First-principles data

| crystal | symmetry | case | theory | remark | result |
|---|---|---|---|---|---|
| Ta4Al2CN | P-3m1 | S_{N}, 1 out of 4 | DFT (PBEsol) | - | mean density of states in a window of roughly ±0.4 eV centred on EF 0.365 states/eV per atom |
| ordered Ga0.5Al1.5NAs | P3m1 | neutral V_{As} (next to 4 Al), 32 atoms per supercell | r2SCAN meta-GGA | - | mean density of states in a window of roughly ±0.4 eV centred on EF 0.112 states/eV per atom |
| (101) VCu2 surface | I4/mmm | d_slab = 9.8 Å | r²SCAN+D3(BJ)-ATM | - | surface energy 2.6 J/m2 |
| ordered RhAsTe0.5Se0.5 | P21 | - | DFT (PBEsol) | doubtful | mean clamped-ion dielectric constant 23.60; long-wavelength index of refraction (isotropic average) 4.858 |